| Compound | Symmetry | Case | Functional | Remark | (3-/2-) triple acceptor level below the conduction band [eV] |
|---|---|---|---|---|---|
| 3R-MoS2 | R3m | In on Mo's site | DD-RSH-CAM | a charge may not be stable; this method missed its lab check | 0.05 |